Q: What does r²SCAN give for orthorhombic Ba$_3$PdAs$_4$ [Immm]?
A: The DOS near E$_F$ (about ±0.2 eV) is 0.231 states/eV per atom.

Task: estimate the revTPSS result for monoclinic WP$_2$ ([100] axis strained uniaxially by +3%).
Answer: DOS near E$_F$ (about ±0.2 eV) 0.319 states/eV per atom

Q: What does r2SCAN-L give for Ti3Ru [Fm-3m] (remark: doubtful: the cells may be in different spin or electronic states, so their differences needn't come from the stated change)?
A: The DOS near E$_F$ (about ±0.2 eV) is 1.880 states/eV per atom and the ⟨v$_F$⟩ is 2.811 10⁵ m/s.

Q: What does r²SCAN give for monoclinic YZn$_2$Si$_2$ [C2/m]?
A: The DOS near E$_F$ (about ±0.2 eV) is 0.321 states/eV per atom, the free-carrier plasma energy averaged over all directions is 5.843 eV and the mean ρ$_0$ × λ over crystal directions is 12.84 10⁻¹⁶ Ω m².

Q: What does LAK give for orthorhombic AgInSn$_2$ [Pmm2] (remark: doubtful)?
A: The DOS near E$_F$ (about ±0.2 eV) is 0.351 states/eV per atom.

Task: estimate the WC result for orthorhombic Rh$_2$CdZn$_3$ [Cmmm].
Answer: DOS near E$_F$ (about ±0.2 eV) 0.338 states/eV per atom

Q: What does OFR2 give for RhPdO2 [R-3m] (-3% uniaxial strain along [11-20])?
A: The DOS near E$_F$ (about ±0.2 eV) is 0.158 states/eV per atom, the ⟨v$_F$⟩ is 5.522 10⁵ m/s, the strain energy per atom is 4.818 meV atom⁻¹ and the σ$_{uniaxial}$ (tensile > 0) is -4.397 GPa.

Task: estimate the LDA result for trigonal Ga$_3$PSb$_2$ [P3m1].
Answer: DOS near E$_F$ (about ±0.2 eV) 0.050 states/eV per atom

Q: What does WC give for tetragonal GeMo$_2$SiSb$_2$ [P$\bar{4}$m2]?
A: The DOS near E$_F$ (about ±0.2 eV) is 0.749 states/eV per atom.

Q: What does r²SCAN give for rhombohedral Nb$_2$V$_3$Al [R$\bar{3}$m] (-2.4% (11$\bar{2}$0) biaxial strain)?
A: The DOS near E$_F$ (about ±0.2 eV) is 0.988 states/eV per atom, the strain energy per atom is 15.13 meV atom⁻¹ and the average in-plane stress (tensile positive) is -6.968 GPa.

Task: estimate the BEEF-vdW result for cubic TiNiZnIn [F$\bar{4}$3m].
Answer: DOS near E$_F$ (about ±0.2 eV) 0.567 states/eV per atom and ⟨v$_F$⟩ 3.628 10⁵ m/s

Task: estimate the HSE06 result for W7Ge [Pm-3] (on the lattice of V7Ge).
Answer: DOS near E$_F$ (about ±0.2 eV) 0.408 states/eV per atom

Task: estimate the r2SCAN+D3(BJ) result for 1T-TaSe2 [P-3m1].
Answer: DOS near E$_F$ (about ±0.2 eV) 0.511 states/eV per atom and ⟨v$_F$⟩ 5.283 10⁵ m/s

Q: What does rVV10 give for hexagonal La$_3$Rh$_2$In$_3$ [P$\bar{6}$2m]?
A: The DOS near E$_F$ (about ±0.2 eV) is 0.725 states/eV per atom.

Q: What does HISS give for tetragonal HfPt$_2$Cu [I4/mmm]?
A: The DOS near E$_F$ (about ±0.2 eV) is 0.291 states/eV per atom and the ⟨v$_F$⟩ is 7.409 10⁵ m/s.

Q: What does r²SCAN give for trigonal CoPd$_2$Si$_6$ [P$\bar{3}$m1]?
A: The DOS near E$_F$ (about ±0.2 eV) is 0.172 states/eV per atom.

Task: estimate the r²SCAN result for orthorhombic ZrNi$_5$ [Cmmm].
Answer: DOS near E$_F$ (about ±0.2 eV) 0.987 states/eV per atom

Task: estimate the LDA result for cubic GdFe$_2$ [Fd$\bar{3}$m] (remark: not the ground state).
Answer: DOS near E$_F$ (about ±0.2 eV) 1.162 states/eV per atom, spin polarisation of the electronic states near the Fermi level -19.87 % and maximum local spin moment 6.769 μ_B

Q: What does PBEsol give for monoclinic Sr$_2$SnPbSi [Pm] (+2.4% (010) biaxial strain)?
A: The DOS near E$_F$ (about ±0.2 eV) is 0.523 states/eV per atom, the strain energy per atom is 8.270 meV atom⁻¹ and the average in-plane stress (tensile positive) is 1.532 GPa.

Q: What does rMGGAC give for AgInGa [Ima2] (on the lattice of AgInSn)?
A: The DOS near E$_F$ (about ±0.2 eV) is 0.418 states/eV per atom.

Q: What does r²SCAN give for Ca3AuN [Pm-3m] (+1.2% uniaxial strain along [001])?
A: The DOS near E$_F$ (about ±0.2 eV) is 0.502 states/eV per atom, the strain energy per atom is 1.057 meV atom⁻¹ and the σ$_{uniaxial}$ (tensile > 0) is 1.220 GPa.

Q: What does r²SCAN give for trigonal MgHg$_2$SSe$_2$ [P3m1]?
A: The DOS near E$_F$ (about ±0.2 eV) is 0.335 states/eV per atom.

Task: estimate the BEEF-vdW result for rhombohedral Zr$_2$Ti$_3$Al [R$\bar{3}$m].
Answer: DOS near E$_F$ (about ±0.2 eV) 1.742 states/eV per atom

Task: estimate the r²SCAN result for TaWNb4 [Cmmm].
Answer: DOS near E$_F$ (about ±0.2 eV) 1.143 states/eV per atom, Voigt–Reuss–Hill shear modulus 38.81 GPa, modulus of elasticity (Hill average) 109.3 GPa, Poisson's ratio from the Hill-averaged bulk and shear moduli 0.408, aggregate compressional wave velocity V$_P$ 4.635 km/s and shear sound speed (polycrystalline) 1.830 km/s

Q: What does HSE06 give for SrPbCu2O2Se2 [P3m1]?
A: The DOS near E$_F$ (about ±0.2 eV) is 0.508 states/eV per atom.

Q: What does BEEF-vdW give for half-Heusler MgCuSb?
A: The DOS near E$_F$ (about ±0.2 eV) is 0.159 states/eV per atom.

Q: What does WC give for orthorhombic LaYAg$_2$ [Amm2]?
A: The DOS near E$_F$ (about ±0.2 eV) is 1.016 states/eV per atom and the ⟨v$_F$⟩ is 2.622 10⁵ m/s.

Q: What does HISS give for hexagonal Ti$_6$AgSn [P$\bar{6}$m2] (remark: doubtful: the average over energy may be far from the value at the Fermi level itself, and can even change the other way)?
A: The DOS near E$_F$ (about ±0.2 eV) is 0.693 states/eV per atom.

Task: estimate the r²SCAN result for orthorhombic Nb$_2$Pd [Fmmm] (-0.5% (100) biaxial strain).
Answer: DOS near E$_F$ (about ±0.2 eV) 0.672 states/eV per atom, ⟨v$_F$⟩ 5.269 10⁵ m/s, strain energy per atom 0.424 meV atom⁻¹ and average in-plane stress (tensile positive) -0.821 GPa

Q: What does HSE06 give for monoclinic RhPt$_5$ [C2/m] ([100] axis strained by +3.6%, remaining dimensions unchanged)?
A: The DOS near E$_F$ (about ±0.2 eV) is 1.332 states/eV per atom, the strain energy per atom is 19.61 meV atom⁻¹ and the σ$_{uniaxial}$ (tensile > 0) is 10.73 GPa.

Q: What does PBEsol give for Sr2PtCuAs2 [P-6m2]?
A: The DOS near E$_F$ (about ±0.2 eV) is 0.347 states/eV per atom, the Voigt–Reuss–Hill shear modulus is 37.63 GPa, the modulus of elasticity (Hill average) is 96.31 GPa, the elastic stiffness c11 is 158.0 GPa, the elastic stiffness c12 is 80.70 GPa and the elastic stiffness c13 is 32.61 GPa.

Task: estimate the WC result for gamma′-Ni$_3$Al.
Answer: DOS near E$_F$ (about ±0.2 eV) 0.946 states/eV per atom and ⟨v$_F$⟩ 2.319 10⁵ m/s